[TASK] cesium gold hydride (Cs2AuH5) (space group I4mm), (100) face, 9.3 Å film: valence band maximum below the vacuum level = 2.99 eV